Ir6 Nb1 Ta1 (P-6m2, no. 187), superlattice with 1/1 periodicity; HSE12; N(E) within ~0.4 eV of E_F 0.237 states/eV per atom
Ag3 Hg1 Mg2 (P-3m1, no. 164); OFR2; N(E) within ~0.4 eV of E_F 0.264 states/eV per atom
MnCo2Al (Fm-3m); MGGAC; N(E) within ~0.4 eV of E_F 0.725 states/eV per atom; near-E_F spin polarization 24.18 %; largest atomic spin magnetic moment 3.031 μB
Cu5 Mn2 Ni5 (Pmc2_1, no. 26), superlattice with 2/2 periodicity; HISS; N(E) within ~0.4 eV of E_F 0.227 states/eV per atom; near-E_F spin polarization -2.37 %; largest atomic spin magnetic moment 4.193 μB
As1 Mo2 P1 (Pmm2, no. 25), superlattice with 1/1 periodicity; OFR2; N(E) within ~0.4 eV of E_F 0.446 states/eV per atom
Hf1 Nb2 Zr1 (Cmm2, no. 35); vdW-DF2; N(E) within ~0.4 eV of E_F 1.621 states/eV per atom
BaSrAu2P2 (I-4m2), 1 + 1 superlattice; r2SCAN; N(E) within ~0.4 eV of E_F 0.219 states/eV per atom
S1 Se1 Ti2 (P-6m2, no. 187), superlattice with 2/2 periodicity; GFN1-xTB (tight binding); N(E) within ~0.4 eV of E_F 3.164 states/eV per atom
Au2InSn (P-6m2), 1 + 1 superlattice; MS0; N(E) within ~0.4 eV of E_F 0.314 states/eV per atom
Fe1 Ru1 Ta6 (Amm2, no. 38), superlattice with 1/1 periodicity; WC; N(E) within ~0.4 eV of E_F 0.714 states/eV per atom
Ag2 Ba1 Ge1 Zn1 (Imm2, no. 44); HSEsol; N(E) within ~0.4 eV of E_F 0.287 states/eV per atom
Pd1 Ru1 Y1 (Imma, no. 74); TM; N(E) within ~0.4 eV of E_F 0.697 states/eV per atom